Calculated properties

Q: What does DFT-r2SCAN give for tetragonal PtZn8 in I4/mmm?
A: The 5d-projected electron count per Pt site in the occupied bands is 9.4, the occupied Pt 5d band center relative to the Fermi level is -3.85 eV, the 3d-projected electron count per Zn site in the occupied bands is 10 and the occupied Zn 3d band center relative to the Fermi level is -8.04 eV.

Q: What does DFT-r2SCAN give for hexagonal Ta4GaAlB2 in P-6m2?
A: The ε2^inter(0.5 eV) is 33, the ε2^inter(0.75 eV) is 26, the ε2^inter(1 eV) is 25, the ε2^inter(1.25 eV) is 24, the ε2^inter(1.5 eV) is 22 and the ε2^inter(2 eV) is 16.

Q: What does DFT-r2SCAN give for monoclinic Y6PtP2S3 in C2/m?
A: The L* is 55, the CIELAB a* is 12, the yellowness (b*) is -2 and the colour coordinate C* (CIELAB) is 12.

Task: estimate the DFT-r2SCAN result for tetragonal Mg3Ni4Al in P4/mmm.
Answer: absorption cross section per particle volume (C_abs/V) for a small sphere immersed in water, 400 to 700 nm 23 μm²/μm³ and absorption cross section per particle volume (C_abs/V) for a small sphere immersed in water, 700 to 1350 nm 5.8 μm²/μm³

Task: estimate the DFT-r2SCAN result for orthorhombic Sc6Pt5Zn in Immm.
Answer: spectral position of the reflectivity minimum 420 nm and reflectance R(λ_dip) 23 %

Task: estimate the DFT-r2SCAN result for tetragonal FeNiPt6 in P4/mmm.
Answer: L* 87, CIELAB a* -1, yellowness (b*) 0.00 and colour coordinate C* (CIELAB) 1

Task: estimate the DFT-r2SCAN result for double perovskite La2MgHfO6.
Answer: effective mass of electrons 4.30 m_e

Task: estimate the r2SCAN+rVV10 result for monoclinic LiNpSn2Br8 in P2/m.
Answer: effective mass of electrons 33.00 m_e